Calculated properties

According to PBE, AgW<sub>3</sub> in Fm-3m (remark: doubtful: it includes the strain energy of another functional's geometry) has an energy of mixing from W and Ag in the Im-3m structure of 674.1 meV/atom.